First-principles data

compound  space group  functional  result
tetragonal LaRu2Sb2  P4/nmm, tetragonal  r²SCAN  colour CIELAB (L*) 75; colour CIELAB (a*) 0.00; colour CIELAB (b*) 10; colour CIELAB (C*) 10
hexagonal Al3Ir2NiSc3  P-62m, hexagonal  r²SCAN  interband ε2 (3 eV) 15; interband ε2 (5 eV) 7.8
monoclinic Ge5Ir2  C2/c, monoclinic  r²SCAN  wavelength (dip in reflectance) 570 nm; reflectance (dip in reflectance) 44 %
rhombohedral La3NpRb4Se8  R-3m, rhombohedral  r²SCAN+rVV10  electrons per atom (filled shells, Np 5f) 4.2; band centre from the valence band top (filled shells, Np 5f) -0.37 eV; electrons per atom (filled shells, Se 4p) 4.8; band centre from the valence band top (filled shells, Se 4p) -2.29 eV
orthorhombic Ca2O4Rh  Cmmm, orthorhombic  HSE06  calculated least direct gap 1.59 eV
orthorhombic CaScZn10  Pmmm, orthorhombic  r²SCAN  resistivity times mean free path along worst axis 17.6 ×10⁻¹⁶ Ω m²
C12H10I3N2Sb  P-1  r²SCAN+rVV10  electron density of states mass 6.6 m_e; effective density of conduction states at 300 K 4.2e+20 per cm³; distance to the next conduction band 0.01 eV; hole mass 5.9 m_e; hole density of states mass 5.7 m_e; effective density of valence states at 300 K 3.4e+20 per cm³
tetragonal Ir2MoV  P4/mmm, tetragonal  r²SCAN  net moment 0.00 μB per atom
TiRhIrCu  F-43m  r²SCAN  electrons per atom (filled shells, Ti 3d) 2.7; band centre from the Fermi level (filled shells, Ti 3d) -2.59 eV; electrons per atom (filled shells, Rh 4d) 8.4; band centre from the Fermi level (filled shells, Rh 4d) -2.61 eV; electrons per atom (filled shells, Ir 5d) 8.1; band centre from the Fermi level (filled shells, Ir 5d) -2.83 eV
cubic CmTc2O8  Fm-3m, cubic  r²SCAN  formation energy with spin-orbit coupling -1.973 eV/atom; states at Fermi level with spin-orbit coupling 0.41 per eV per atom
orthorhombic CuGa2MgSr  Imm2, orthorhombic  r²SCAN  volume 20.9 Å³ per atom
tetragonal Ag2SbY5  I4/mcm, tetragonal  r²SCAN  reflectance (450 nm) 36 %; reflectance (550 nm) 47 %; reflectance (633 nm) 53 %; reflectance (650 nm) 54 %